When the hafnium–yttrium complex (Hf_Al–Y_Al) in AlN (charge 0, spin 1/2, about C1 symmetry, nucleus: Al with 4 N at 1.85 to 1.92 Å, 3.07 Å from the atom with the most spin) is calculated with PBEsol on HSE06 geometries, the ²⁷Al quadrupolar coupling constant is 3.77 MHz and the N↑ − N↓ in the atom's Voronoi cell is 0.092 electrons. When Ga on Al's site next to a vacancy of Al in α-Al2O3 (R-3c) (charge -2, spin 1/2, about C1 symmetry, nucleus: Al with 6 O at 1.83 to 2.00 Å, 2.0 Å from the atom with the most spin) is calculated with HSE, the ²⁷Al quadrupolar coupling constant is 5.06 MHz, the EFG asymmetry parameter η is 0.44, the N↑ − N↓ in the atom's Voronoi cell is -0.005 electrons, the atomic s spin population ρs (PAW sphere) is -0.001 electrons, the l = 1 component of the spin population in the atom's PAW sphere is -0.003 electrons and the d-projected spin magnetization within the atom's PAW sphere is -0.002 electrons.